Ga vacancy plus added H near the amorphous SiO2/amorphous InGaZnO4 interface, distance from interface 1 into the amorphous InGaZnO4: 2.6 Å | HISS (remark: one site in one model; includes a wider rearrangement of the stack; the same calculation in HSE06 missed its lab check) | (+3/+2) charge transition level above the VBM of amorphous InGaZnO4 1.16 eV | (+2/+1) charge transition level above the VBM of amorphous InGaZnO4 1.61 eV | (0/-2) charge transition level above the VBM of amorphous InGaZnO4 1.92 eV
O vacancy with added N near the amorphous Al2O3/amorphous InGaZnO4 interface, distance from interface 2 into the amorphous Al2O3: 0.4 Å | TASK (remark: one site in one model; a metastable level in HSE06; the same calculation in HSE06 missed its lab check) | (0/-1) charge transition level above the VBM of amorphous InGaZnO4 0.92 eV